DFT results

With DFT-r2SCAN, we obtain for InSbS<sub>4</sub> in I-4, tetragonal an electronic permittivity by r2SCAN of 5.46. Calculations on Zr<sub>4</sub>GaC<sub>2</sub> in P6<sub>3</sub>/mmc, hexagonal with DFT-r2SCAN yield a density of 6.34 g/cm³, an energy above competing phases of 78 meV/atom, a cohesive energy of 6.61 eV/atom and a states at Fermi level of 0.31 per eV per atom.